Simulation summary

Task: estimate the AM05 result for orthorhombic titanium tungsten nitride TiW3N2 (Imm2).
Answer: density of states within about 0.2 eV of the Fermi level 0.358 states/eV per atom

Task: estimate the GGA-PBE result for orthorhombic AuAgSn2 intermetallic (Pmma).
Answer: density of states within about 0.2 eV of the Fermi level 0.341 states/eV per atom

Q: What does GGA-PBEsol give for cubic YAl2 intermetallic (Fd-3m) (-0.5% biaxial strain in the (001) plane)?
A: The density of states within about 0.2 eV of the Fermi level is 0.598 states/eV per atom.

Q: What does GGA-PBEsol give for tetragonal strontium ruthenium lead oxide Sr2RuPbO6 (P4/mmm) (remark: doubtful)?
A: The density of states within about 0.2 eV of the Fermi level is 0.202 states/eV per atom, the spin polarisation near the Fermi level is -44.28 % and the largest spin moment on one atom is 1.637 μB.